Q: What does B2GP-PLYP-D3(BJ)//ωB97X-D3(BJ) give for the vapor-phase ion-pair formation reaction [LiCl]2 + e⁻ → [LiCl]⁺ + [LiCl]⁻ + e⁻ (remark: not checked against measurements)?
A: The thermochemical threshold energy at 0 K is 11.25 eV.

Q: What does r2SCAN with spin–orbit coupling give for Sr3Al2Ge2 (Immm) (structure optimized with r2SCAN, axes chosen so that c > b > a)?
A: The product ρλ of resistivity and mean free path (constant mean free path, along a) is 25.3 ×10⁻¹⁶ Ω m², the product ρλ of resistivity and mean free path (constant mean free path, along b) is 38.4 ×10⁻¹⁶ Ω m², the product ρλ of resistivity and mean free path (constant mean free path, along c) is 465 ×10⁻¹⁶ Ω m² and the product ρλ of resistivity and mean free path (constant mean free path, from the conductivity's mean over directions) is 44.3 ×10⁻¹⁶ Ω m².